| Formula | Symmetry | Case | Functional | Result |
|---|---|---|---|---|
| CMoNTa | R3m, No. 160 | at the lattice parameters of TaNbCN | LDA (VWN) | near-Fermi-level density of states (DOS, window half-width ≈ 0.2 eV) 0.382 states/eV per atom; mean carrier speed at the Fermi energy 5.336 10⁵ m/s |
| InS2Sc | P63/mmc, No. 194 | - | PET-OMAD-S (machine-learned potential) | Voigt–Reuss–Hill shear modulus 30.62 GPa; E_VRH 76.94 GPa; elastic constant C11 90.21 GPa; elastic constant C12 28.24 GPa; elastic constant C13 32.05 GPa; elastic constant C33 111.3 GPa |